Computed values

Crystal & Symmetry & Case & Functional & Calculated absorption onset relative to the band gap [eV] & Spread in the absorption edge across light polarizations [eV] & α(589 nm) [per μm] & Theoretical maximum solar cell efficiency for a film 500 nm thick [%] & Index of refraction at 589 nm & Birefringence at 589 nm \\
\hline
monoclinic Ag4(AsO4)Cl & P2_1, #4 & gap: HSE06, wavelength: 589, thickness: 500 & an independent-particle absorption spectrum (r²SCAN+rVV10, shifted to HSE06's gap) & 0.32 & 0.14 & 1.79 & 19.3 & 2.34 & 0.134 \\
vacancy-ordered double perovskite Cs2PdI6 & - & gap: HSE06, wavelength: 589, thickness: 500 & an independent-particle absorption spectrum (r²SCAN, shifted to HSE06's gap) & 0.60 & 0.00 & 45.80 & 14.1 & 1.86 & 0.000 \\